Computed values

1. Sr2FeRuO6 [Fm-3m]: DFT-r2SCAN Curie Weiss temperature -386 K
2. AlGaN2(0001) covered by Er5Ga3: DFT-r2SCAN interface energy -0.46 J/m²
3. SrAuSn2 [P21/m], 197Au Mössbauer spectrum: DFT-r2SCAN quadrupole splitting (Au) -1.04 mm/s, field gradient Vzz (Au) -9.77 ×10²¹ V/m², field gradient's asymmetry (Au) 0.03
4. Mn6AlGe [Pm-3]: r2SCAN with spin–orbit coupling orbital moments (spins along [111], Mn) 0.010 μB, orbital moments (spins along [2 −1 −1], Mn) 0.009 μB
5. SrIrCu [Imma]: DFT-r2SCAN field gradient Vzz (Ir) -18.5 ×10²¹ V/m², field gradient's asymmetry (Ir) 0.02
6. Co2MnO6 [C2/m]: r2SCAN+U+rVV10 nearest neighbours (Co–O) 1.86 Å, nearest neighbours (Mn–O) 1.89 Å
7. BaLa2 [I4/mmm]: DFT-r2SCAN cohesive energy 3.22 eV/atom, states at Fermi level 1.12 per eV per atom, unenhanced Sommerfeld coefficient 7.92 mJ/(mol K²), density 5.02 g/cm³
8. Zr10Ir3Pt3 [P-62m]: DFT-r2SCAN bulk over shear modulus 3.36
9. Na3Cd2AsO6 [C2/m], Li on Cd's site, in the growth that favours it most: r2SCAN with HSE06 band edges (remark: further charges may be stable) formation energy with Fermi level in mid gap 0.65 eV
10. Hf2Co2Si [Cmmm]: r2SCAN with spin–orbit coupling magnetic anisotropy constant 0.91 MJ/m³, magnetic anisotropy energy 0.22 meV per magnetic atom
11. NaCa3RuO6 [R-3c]: r2SCAN with spin–orbit coupling magnetic anisotropy constant 0.15 MJ/m³
12. TlFe2AuCl8 [P-1]: r2SCAN+U+rVV10 shifted to the HSE06 gap calculated onset above band gap 0.05 eV
13. UOBr2 [Cm]: r2SCAN+rVV10 layer thickness between outermost nuclei 4.16 Å, layer strain when freed 0.0 %
14. MoO2F2 [Cmcm]: r2SCAN+rVV10 and r2SCAN electron polaron mass 1.8 m_e
15. BaNiTiS3 [Cmcm]: r2SCAN with spin–orbit coupling orbital moments (spins along c, Ni) 0.021 μB, orbital moments (spins along b, Ni) 0.016 μB
16. Fe8Co2Zn [C2/m]: r2SCAN with spin–orbit coupling orbital moments (spins along [−0.01 0 1], Co) 0.070 μB, orbital moments (spins along [−0.01 0 1], Zn) -0.003 μB, orbital moments (spins along [302], Co) 0.071 μB, orbital moments (spins along [302], Zn) -0.002 μB